The (010) surface of Fe2(SeO4)3 (P21/c) (ending in O (out of Se2O3) over 2 O, O, half a plane of Se, O, Se2O2 (out of Se2O3), O, 2 O, 2 Fe, O, 2 O, O, 2 Fe, 2 O, O, Se2O3, O, 2 O, O and 2 Se, from the bulk band edges) was studied in HSE06, where its electron affinity equals 7.2 eV.
The (110) surface of monoclinic indium digermanate (terminated by 2 O, with In beneath, from the bulk band edges) was studied in r2SCAN, where its electron affinity equals 5.2 eV.
Within HSE06, the (210) surface of BiMnSnO₆ (P4₂nm) (terminated by 4 O, with O, BiMnSnO (out of BiMnSnO₂) and 3 O beneath, from the bulk band edges) is found to have an electron affinity of 6.2 eV.
Within HSE06, the (001) surface of Sc₂WO₆ (P4₂/mnm) (Sc-terminated, with 2 O beneath, from the bulk band edges) is found to have an electron affinity of 1.4 eV.
Within r2SCAN, the (301) surface of BiMg₂VO₆ (Pnma) (terminated by half a layer of O, with half a layer of O and Mg beneath, from the bulk band edges) is found to have an electron affinity of 3.0 eV.
The (221̄) surface of β-osmium tetraphosphide (terminated by 2 P, with Os₃P₈ beneath, from the bulk band edges) was studied in HSE06, where its electron affinity equals 3.7 eV.
The (11-20) surface of KAs4O6(N3) (P6/mmm) (ending in half a plane of O over KAs4O2N3, from the bulk band edges) was studied in HSE06, where its electron affinity equals 1.3 eV.
The (010) surface of BaLaAgTe₃ (Cmcm) (Ba-terminated, with 2 Te beneath, from the bulk band edges) was studied in r2SCAN+rVV10, where its electron affinity equals 2.1 eV.
The (110) surface of BaZnGeSe₄ (Ama2) (terminated by 2 Se, with BaZnGe beneath, from the bulk band edges) was studied in HSE06, where its electron affinity equals 4.0 eV.
The (110) surface of zinc diselenite (ZnSe₂O₅) (C2/c) (Se-terminated, with O beneath, from the bulk band edges) was studied in HSE06, where its electron affinity equals 2.5 eV.
The (110) surface of MgCd₃Te₄ (P4̄3m) (MgCdTe₂-terminated, with Cd₂Te₂ beneath, from the bulk band edges) was studied in r2SCAN+rVV10, where its electron affinity equals 4.0 eV.
The (310) surface of cubic lead(II) titanate (Pm3̄m) (terminated by half a layer of O, with PbTiO beneath, from the bulk band edges) was studied in r2SCAN, where its electron affinity equals 3.8 eV.
The (110) surface of Sr₃VO₆ (Cmc2₁) (O-terminated, with Sr and O beneath, from the bulk band edges) was studied in r2SCAN, where its electron affinity equals 3.5 eV.
Within HSE06, the (010) surface of ScInTe₃ (Cmc2₁) (Te-terminated, with Te and In beneath, from the bulk band edges) is found to have an electron affinity of 4.4 eV.
Within r2SCAN, the (101) surface of Nb₂Ir₂InSb (I4̄2d) (NbSb-terminated, with Ir beneath, from the bulk band edges) is found to have an electron affinity of 3.8 eV.
The (100) surface of K₂InCl₅·H₂O (Pnma) (Cl-terminated, with O beneath, from the bulk band edges) was studied in r2SCAN, where its electron affinity equals 3.7 eV.
The (101̄1) surface of tuite (tricalcium orthophosphate) (terminated by half a layer of Ca, with Ca and O beneath, from the bulk band edges) was studied in HSE06, where its electron affinity equals -1.2 eV.
Within r2SCAN, the (11-1) surface of CaMg5Se6 (C2/m) (ending in Se over 2 Mg, from the bulk band edges) is found to have an electron affinity of 3.5 eV.
Within r2SCAN, the (001) surface of Ti(CO3)2 (P21/c) (ending in half a plane of O over C, 2 O, Ti, 2 O, C and 2 O, from the bulk band edges) is found to have an electron affinity of 6.2 eV.
The (110) surface of Ba3SrF8 (I4/mmm) (ending in Ba2F4 over BaSrF4, from the bulk band edges) was studied in HSE06, where its electron affinity equals -0.7 eV.
The (100) surface of double perovskite Ba₂TmNbO₆ (O-terminated, with 2 Ba beneath, from the bulk band edges) was studied in r2SCAN (remark: 4f levels left out), where its electron affinity equals 0.7 eV.
Within HSE06, the (111) surface of SrAg₂V₄O₁₂ (P4/nbm) (terminated by 2 O (out of 3 O), with half a layer of Ag, 2 O, O (out of 3 O) and 4 V beneath, from the bulk band edges) is found to have an electron affinity of 4.3 eV.
The (110) surface of sodium triniobate (NaNb₃O₈) (Ibam) (O-terminated, with O and 2 O beneath, from the bulk band edges) was studied in HSE06, where its electron affinity equals 5.4 eV.
Within HSE06, the (001) surface of AgAl(SO₄)₂ (C2/m) (terminated by half a layer of Ag, with O beneath, from the bulk band edges) is found to have an electron affinity of 1.2 eV.